Simulation summary

At the optB88-vdW//rev-vdW-DF2 level, the reaction RhCp(CO)2* → Rh(cyclo[CCHCHCHCH])(CO)2* + H* on Rh(211) (remark: the same calculation in rev-vdW-DF2 missed its lab check; a bond is so stretched that an adsorbate may be little more than its pieces; the barrier may be too low, as DFT didn't follow the whole path; it probably has a faster way to split) shows an activation energy from the adsorbed reactant of 0.56 eV.
According to rev-vdW-DF2, Mo(N(CH3)2)4 adsorbed on Mo(321) (remark: this method missed its lab check on binding energies; some starts fell apart, so it may be short-lived) has a harmonic Gibbs free energy of adsorption at 10 Pa and 200 °C of -2.57 eV, a harmonic Gibbs free energy of adsorption at 10 Pa and 300 °C of -2.21 eV and a harmonic Gibbs free energy of adsorption at 10 Pa and 400 °C of -1.84 eV.
At the RPBE//rev-vdW-DF2 level, an adlayer of atomic Cl on Si-terminated HfSi(210) (axes b < c < a) (1.07 nm² cell) (remark: not checked against measurements; at best metastable in rev-vdW-DF2; may be far too high, as forms that rebuild the surface were set aside) shows an E$_{form}$ per adsorbate (mean, 13.1 nm⁻², Cl$_{2}$(g) reference) of -0.85 eV.
According to RPBE//rev-vdW-DF2, AlH(CH3)2 adsorbed on Al-terminated θ-CuAl2(001) precovered with 2.2 acac per nm² (1.83 nm² cell, acac: acetylacetonate) (remark: the same calculation in rev-vdW-DF2 missed its lab check on clean surfaces; the surface itself rearranges; the layer rearranges into a lower form than its reference; the clean surface's cell may differ in width) has an adsorption energy difference from the bare surface (positive if weaker) of 0.60 eV.
At the rev-vdW-DF2 level, the reaction H2O* + O* → 2 OH* on Si-terminated tetragonal MoSi2(112) precovered with 14.5 O per nm² (1.24 nm² cell) (remark: this method missed its lab check on clean surfaces' barriers; the layer has a lower arrangement that the search missed; the surface itself rearranges; the layer rearranges into a lower form than its reference; may include a further rebuilding of the surface) shows a transition-state destabilisation relative to the clean surface, both energies referenced to the gas (positive = less stable) of -0.28 eV.
At the HSE06 ΔSCF on r²SCAN geometries level, a Ga atom (neighbours O at 1.81, 1.83, 1.83 and 1.92 Å; nearest metal Zn at 3.24 Å; 2.41 Å from the defect) at interstitial H (charge +1; as a hydroxyl; nearest metals Zn at 2.2 Å, Ga at 2.4 Å, In at 2.5 Å, In at 2.8 Å and In at 2.9 Å) in amorphous In-Ga-Zn oxide (In:Ga:Zn = 5:1:3) (remark: not checked against measurements; a learned potential made the glass; without the cell's charged background, about 0.2 eV higher per unit of positive charge) shows a Ga 2p core-level binding energy shift relative to the Ga average in the defect-free film of -0.07 eV.
At the DFT (PBEsol) level, adsorbed atomic S on the (111) surface of Pt (Fm-3m) (unreconstructed, with the A step (close-packed, with a square microfacet), on the vicinal (557) surface with terraces 13.6 Å wide, one S per 8.3 Å of step, with S at the step, in an hcp hollow, bonded to 2 Pt of the step's edge and 1 Pt of the terrace) (remark: converged only to about 0.04 eV) shows a work-function shift Δφ with respect to the clean surface of -0.11 eV.
At the r2SCAN meta-GGA level, an In atom (neighbours O at 2.13, 2.14, 2.15, 2.17, 2.28 and 2.30 Å; nearest metal In at 3.13 Å) in glassy In$_{2}$O$_{3}$ (sample 1, generated by quenching, no defect introduced) (remark: not checked against measurements; a learned potential made the glass) shows an In 1s binding energy shift in the initial-state approximation, relative to the In mean in the pristine film of -0.21 eV.
According to HSE06//r²SCAN+rVV10, the reaction O(surface) + H2S(g) → S(surface) + H2O(g) on initially bare surface of amorphous InGaZnO$_{4}$ with sulfur replacing 12.0 oxygen atoms per square nanometer (1.16 nm² slab cell) (remark: not checked against measurements; a rebuilt layer, which a real surface needn't reach; one patch of a glass that a learned potential made; the slab may be too thin) has a mean reaction energy between zero coverage and this coverage of -0.85 eV and an interval-averaged reaction energy (coverage from 7.7/nm² to the current coverage) of -0.61 eV.
According to r²SCAN+rVV10, the band of the torsion of SH bonded to Zn (mixed with the torsion of SH2 bonded to Zn; the lower in wavenumber of 2 such; one mode per cell) on one-third dissociated H$_{2}$S monolayer on zinc-blende ZnS(110) (one molecule per surface Zn, fragments SH and H) (1.2 nm² per periodic cell) has a proportion of the band due to the named motion of 69 %.
According to PBEsol on r²SCAN+rVV10 geometries, a free-standing (001) film of 6 cation layers cut from monoclinic (P21/c) ZrO2 (with 2 HF taken up on each face per 27 Å² cell) (remark: not checked against measurements; sensitive to the arrangement of H) has a magnitude of the vacuum-level step across the film of 0.00 eV.
At the r²SCAN ΔSCF on r²SCAN+rVV10 geometries level, a surface N atom (bonded to 4 Ga; 0.8 Å below the surface's top heavy atom; N-Ga 1.88 to 1.99 Å; one of 9 alike) of GaN(0001), with H on three in four of the top Ga atoms (remark: its lab check passed, but had no case like this; the slab has an unscreened polarization field; the slab's own field lowers the top's lines by roughly 0.2 eV against the substrate's) shows a N 1s core-level shift with respect to the substrate line of -0.03 eV and an initial-state part of BE(N 1s) − BE(substrate N 1s) of -0.07 eV.
According to HSE06 ΔSCF on r²SCAN geometries, the complex formed by substitutional silicon on the aluminum site and substitutional germanium on the aluminum site (SiAl–GeAl) in alpha-Al$_{2}$O$_{3}$ (R$\bar{3}$c, rhombohedral) (charge -2, atom: Ge with 3 O at 2.01 Å, 1 Si at 2.21 Å and 1 Al at 2.56 Å, part of the defect) (remark: such values missed their lab check) has a Ge 2p core-level binding energy shift relative to substitutional Ge on the Al site in charge state +1 of -4.52 eV.
According to r²SCAN+rVV10, tetragonal P42/nmc Hf$_{0.5}$Zr$_{0.5}$O$_{2}$ with Sr substituting 3.12% of the cation sites and charge-compensating vacancies on 1.56% of the O sites (coherent with the (111) plane of the polar phase at -2% biaxial strain, in its own most stable orientation, one SQS supercell (Zr$_{16}$Hf$_{15}$SrO$_{63}$)) (remark: the tetragonal cell is distorted, and is tetragonal only on average) has an average Z*$_{Born}$(Sr) of 2.62 e, an average Z*$_{Born}$(Hf) of 5.22 e, an average Z*$_{Born}$(Zr) of 5.36 e and an average Z*$_{Born}$(O) of -2.65 e.
According to r²SCAN+rVV10, one N2 molecule in phosphosilicate glass with one P to eight Si (modelled as Si32P4O74) (at one cell's lowest site, centred 3.25 Å from the nearest atom of the undisturbed glass, closest contact N to O 3.13 Å, at rest) (remark: the glass is a bond-switching model) has a net Bader charge on the molecule of 0.00 e, an intramolecular bond length of 1.112 angstrom, a maximum host-atom displacement of 0.03 angstrom and a deformation energy of the glass of 0.00 eV.
According to RPBE, regular Zn–O bond near the interface between amorphous InGa$_{3}$Zn$_{2}$O$_{8}$ and amorphous Al$_{2}$O$_{3}$ on top of it (0.5 Å into the amorphous InGa3Zn2O8 from interface 2, total charge 0, reaction: Zn-O + H2 → Zn-H + H-O) (remark: one path at one site in one model; the H2 is bound to the site; the start is hardly a minimum; not checked against measurements) has a forward reaction barrier of 0.02 eV and an energy of reaction (final minus initial state) of -0.06 eV.
At the r²SCAN+rVV10 level, a surface Ir atom (bonded to 9 Ir, and to W of the adsorbate; level with the adsorbate-free surface's top heavy atom; one of 2 alike) beside reacted W(CO)6 (split into C4O4W (on Ir) and 2 × CO (on Ir)) on adsorbate-free Ir (111) facet (at a coverage of 0.98/nm²) (remark: other products may be lower) shows a minimum Ir–Ir bond length of 2.69 angstrom, an Ir-Ir bond length (max) of 2.81 angstrom and an Ir(surface)-W(adsorbate) bond distance of 2.66 angstrom.
At the HSE06 on r²SCAN+rVV10 geometries level, an In$_{2}$S$_{3}$ monolayer (α-In$_{2}$Se$_{3}$ prototype) (-1% in-plane biaxial strain, relaxed starting from a polar phase, metal coordination number 4 in the lower sublayer and 6 in the upper) (remark: not checked against measurements; another form is lower than the polar one) shows a vertical electric polarisation P_2D (upwards taken as positive) of -15.15 pC/m and an electrostatic potential offset of the upper vacuum from the lower vacuum of -1.711 V.
According to r²SCAN-D4/SMD//B3LYP-D4, aqueous Si-Ge scission with F⁻ as the etching species (SiF$_{3}$-GeH$_{3}$ cluster for SiGe) (3 additional explicit H₂O, etchant at 1 mol L⁻¹, associative reaction path) (remark: this method missed its lab check; the change with temperature is unreliable; ωB97M-V's barriers for Ge and SiGe are far above those from measured etch rates) has a log10(k$_{Eyring}$/s⁻¹) per bond at 80 °C with 1 mol/L etchant of 6.0.
At the TASK level, ThCr2Si2-type ScCo$_{2}$Si$_{2}$ (remark: not checked against measurements) shows a Fermi surface area (both spin channels included) of 21.2 Å⁻², a ⟨v$_{F}$⟩ of 5.28 ×10⁵ m/s and a density of states at the Fermi level of 0.383 states/(eV atom).
According to DFT (PBEsol), In-Ta co-doped m-HfO$_{2}$ (P21/c), 3.12 cat% In and 3.12 cat% Ta (cell and ions relaxed to zero stress, single Hf$_{30}$InTaO$_{64}$ SQS cell) (remark: not checked against measurements) has an energy difference from the polar Pca2_1 phase, E − E(Pca2_1) of -57.6 meV per formula unit.
According to ωB97M-V//ωB97X-D3(BJ), the reaction HfCl(NH$_{3}$)(g) + e⁻ → Hf(NH$_{3}$)⁺(g) + Cl⁻(g) + e⁻ (remark: not checked against measurements) has a thermochemical threshold at 0 K of 7.22 eV.
At the LC-ωPBE-D3(BJ)/SMD//B3LYP-D4 level, the Si–Si oxidation reaction between the HO$_{2}$⁻ anion and the SiF$_{3}$–Si(SiH$_{3}$)$_{3}$ molecular cluster model of silicon in water (3 extra explicit H2O, [etchant] = 1 M, multistep oxidation pathway) (remark: this method missed its lab check; the change with temperature is unreliable) shows a log10(k$_{Eyring}$/s⁻¹) per bond at 80 °C with 1 mol/L etchant of 5.1.
According to DD-RSH-CAM, substitutional zirconium on the germanium site (ZrGe) in alpha-quartz GeO$_{2}$ (P3$_{1}$21, trigonal) (remark: less sure for a partly filled d or f shell; a charge may not be stable; the host's gap may be too wide) has a (+/0) donor level above the valence band of 2.30 eV and a donor ionization energy (+/0) of 6.37 eV.